| crystal | symmetry | functional | remark | result | experiment |
|---|---|---|---|---|---|
| La$_4$Bi$_2$O$_9$ | P1 | HSE06 | - | calculated smallest direct gap 3.86 eV; density 6.22 g cm⁻³; ΔE vs. competing phases 86 meV atom⁻¹ | - |
| CdBeO$_2$ | I$\bar{4}$2d | HSE06 | - | calculated smallest direct gap 3.03 eV; calculated band gap with SOC 2.93 eV; density 6.15 g cm⁻³; ΔE vs. competing phases 101 meV atom⁻¹ | - |
| MnPtO$_4$ | P2$_1$2$_1$2 | r²SCAN+U | - | calculated smallest direct gap 0.97 eV | - |
| KTeOF3 | P21 | HSE06 | - | calculated smallest direct gap 6.02 eV | - |
| Pt$_3$Hf$_3$Re$_8$Se$_{12}$S$_{16}$ | P$\bar{1}$ | HSE06 | - | calculated smallest direct gap 1.22 eV | - |
| AlNOF$_4$ | Cmcm | HSE06 | - | calculated smallest direct gap 4.55 eV | - |
| titanite (CaTiSiO$_5$) | C2/c | HSE06+D3 | - | calculated smallest direct gap 4.90 eV; density 3.63 g cm⁻³; ΔE vs. competing phases -31 meV atom⁻¹ | density 3.53 g/cm³ (titanite, calculated from X-ray cell) |
| SiBC$_2$ | F$\bar{4}$3m | HSE06 | - | calculated smallest direct gap 3.06 eV | - |
| Tb$_4$Hf$_3$O$_{12}$ | P$\bar{1}$ | HSE06 | 4f levels left out | calculated smallest direct gap 6.03 eV | - |
| TlOH | R3m | HSE06 | - | calculated smallest direct gap 2.49 eV | - |
| YOI | Pnma | HSE06 | - | calculated smallest direct gap 4.46 eV; calculated band gap with SOC 4.16 eV | - |
| Sn$_3$TeS$_6$ | C2 | HSE06 | - | calculated smallest direct gap 0.79 eV | - |
| Cu$_2$Hg$_3$SiS$_6$ | P2$_1$2$_1$2$_1$ | HSE06 | - | calculated smallest direct gap 1.64 eV | - |
| ordered Ga$_{0.25}$Al$_{0.75}$As | R3m | HSE06 | - | calculated smallest direct gap 2.07 eV | Ga0.25Al0.75As (alloy, F-43m): smallest direct gap 2.42 eV (300 K, Schottky barrier photoresponse) |
| GeTeO$_5$ | C2/c | HSEsol | - | calculated smallest direct gap 3.93 eV; density 5.17 g cm⁻³; ΔE vs. competing phases 37 meV atom⁻¹ | - |
| Ge4SiS6 | Cc | HSE06 | - | calculated smallest direct gap 2.33 eV | - |
| Sc$_2$Sn$_3$TeO$_{12}$ | Cmmm | HSE06 | - | calculated smallest direct gap 3.57 eV | - |
| BaAgCuSiTe$_4$ | I$\bar{4}$ | HSE06 | - | calculated smallest direct gap 1.08 eV | - |
| BiZn$_4$Sb$_7$O$_{16}$ | Pm | HSE06 | - | calculated smallest direct gap 3.45 eV | - |
| Cs$_2$Cd$_2$InAlTe$_6$ | C2/c | r²SCAN | - | calculated smallest direct gap 1.89 eV | - |
| LaGaSnO5 | Pbam | HSE06 | - | calculated smallest direct gap 4.57 eV | - |
| KCu2ScB2S6 | P-3 | HSE06 | - | calculated smallest direct gap 2.78 eV; density 2.66 g cm⁻³; ΔE vs. competing phases 34 meV atom⁻¹ | - |
| Hg$_2$Ni$_3$O$_8$ | C2/m | r²SCAN+U+rVV10 | - | calculated smallest direct gap 0.72 eV | - |
| CaZn2TiTaN5 | Cc | HSE06 | - | calculated smallest direct gap 3.56 eV; density 5.79 g cm⁻³ | - |